Calculated properties

Calculations on In6N4PAs (P3m1, no. 156) (at 2 GPa) with r2SCAN yield a unit-cell parameter a of 3.715 Å, a c-axis length of 18.69 Å, a crystallographic density Dx of 6.326 g/cm^3, a mean NN distance of 2.223 Å, a minimum first-shell distance around N of 2.143 Å and a distance from N to its farthest first-shell neighbor of 2.231 Å.